Computed values

Calculations on a hydrogen interstitial defect in bismuth platinate pyrochlore with r2SCAN with HSE06 band edges yield a ZPL (h⁺ capture at q = 0) of 1.59 eV, a lattice relaxation energy for hole capture by the 0 charge state of 0.22 eV, a ⟨ħω⟩ (h⁺ capture, initial q = 0) of 63 meV, a HR factor S, lower limit (h⁺ capture, charge state 0) of 3.5, a classical barrier height E<sub>b</sub> for nonradiative h⁺ capture at q = 0 of 2.13 eV and an emission peak energy for radiative hole capture in charge state 0 of 1.37 eV. Calculations on the (111) surface of B2 CdSc in Pm-3m, cubic (terminated by Sc over Cd) with r2SCAN yield a WF of 2.86 eV. Calculations on the (100) surface of triclinic AlO<sub>3</sub>V in P-1, triclinic (terminated by O over O and AlV, from the bulk band edges) with HSE06 yield a valence band maximum below the vacuum level of 5.70 eV. Calculations on the (110) surface of monoclinic Ba<sub>2</sub>Cu<sub>3</sub>S<sub>6</sub>V in C2/c, monoclinic (terminated by S over S and Ba, from the bulk band edges) with HSE06 yield an electron affinity of 3.87 eV. Calculations on a hafnium vacancy complexed with a hydrogen interstitial defect in monoclinic HZO in Pc, monoclinic (ordered alloy structure) with PBE0 (remark: the host may rearrange around v_Hf–H_i(0); the host may rearrange around v_Hf(-1); v_Hf can rearrange into a lower defect) yield a pair binding energy for V<sub>Hf</sub>[-] + H<sub>i</sub>[+] → (V<sub>Hf</sub>–H<sub>i</sub>)[0] (energy cost of separating the pair) of 1.48 eV. With r2SCAN, we obtain for the (11-1) surface of monoclinic Mn<sub>3</sub>O<sub>8</sub>Zn<sub>3</sub> in C2/m, monoclinic (terminated by a half-occupied layer of Zn over 2 O, from the bulk band edges) an electron affinity of 4.44 eV. Calculations on the (110) surface of cubic Hg<sub>4</sub>Ni in Im-3m, cubic (terminated by a half-occupied layer of Hg over NiHg<sub>2</sub>) with r2SCAN yield a surface energy per unit area of 0.68 J/m^2. With r2SCAN, we obtain for the (110) surface of cubic CoFeGaTi in F-43m, cubic (terminated by CoFeGaTi over CoFeGaTi) a WF of 4.51 eV. Calculations on the (103) surface of tetragonal Be<sub>2</sub>SSe in I-42d, tetragonal (terminated by a half-occupied layer of Be over Se, from the bulk band edges) with HSE06 yield a valence band maximum below the vacuum level of 6.77 eV. Calculations on lanthanum substituting for aluminum complexed with yttrium substituting for aluminum in α-aluminium oxide in R-3c, rhombohedral with r2SCAN yield a pair binding energy for La<sub>Al</sub>[+] + Y<sub>Al</sub>[+] → (La<sub>Al</sub>–Y<sub>Al</sub>)[2+] (energy cost of separating the pair) of 0.28 eV, a pair binding energy for La<sub>Al</sub>[+] + Y<sub>Al</sub>[0] → (La<sub>Al</sub>–Y<sub>Al</sub>)[+] (energy cost of separating the pair) of 0.34 eV and a pair binding energy for La<sub>Al</sub>[0] + Y<sub>Al</sub>[0] → (La<sub>Al</sub>–Y<sub>Al</sub>)[0] (energy cost of separating the pair) of 0.19 eV. With r2SCAN+rVV10, we obtain for a Cu(NH3)2Br(001) slab in C2/c (H-terminated, with half a plane of Cu and NH beneath, from the bulk band edges) a valence band maximum below the vacuum level of 3.67 eV. With r2SCAN, we obtain for the (110) surface of Cr3Si-type Mo<sub>3</sub>Sn (terminated by Sn over Mo) a WF of 4.48 eV. Calculations on the (010) surface of monoclinic Ba<sub>4</sub>GaO in P2<sub>1</sub>/m, monoclinic (terminated by Ba over Ba<sub>2</sub>GaO) with r2SCAN yield an average surface stress (f<sub>xx</sub> + f<sub>yy</sub>)/2 (positive in tension) of 0.5 N/m. Calculations on a random solid solution of Bi<sub>2</sub>S<sub>0.75</sub>Se<sub>2.25</sub> in Pnma, orthorhombic with HSE06 yield a conduction band edge near k = (0, 0.14, 0) relative to the VBM of 1.72 eV, a conduction band edge near k = (0.31, 0.31, 0) relative to the VBM of 1.76 eV and a conduction band edge near k = (0, 0.26, 0) relative to the VBM of 1.82 eV. With r2SCAN+U, we obtain for a random solid solution of GdV<sub>0.75</sub>Cr<sub>0.25</sub>O<sub>3</sub> in Pnma, orthorhombic a volume per atom of 11.4 Å³/atom. Calculations on the (103) surface of orthorhombic LaRh<sub>5</sub>Si<sub>2</sub> in Immm, orthorhombic (terminated by Si over 2 Rh) with r2SCAN yield a surface energy per unit area of 1.66 J/m^2.